Simulation summary

Cl substituting for S (next to 3 Hf) in HfTaS2Se2 [P3m1] (1 in 8) was studied in r2SCAN-L, where its density of states within about 0.4 eV of the Fermi level equals 0.426 states/eV per atom.